{"compound": "ε-TaN", "space_group": "No. 189", "system": "Ir on the Ta site (6-fold site), 1 in 18", "method": "TASK", "electronic DOS in a window of about ±0.4 eV centered on the Fermi energy [states/eV per atom]": 0.124}
{"compound": "TaMoS3Se", "space_group": "P-3m1", "system": "neutral S vacancy (site 1 of 3), 36-atom cell", "method": "HISS", "electronic DOS in a window of about ±0.4 eV centered on the Fermi energy [states/eV per atom]": 0.293}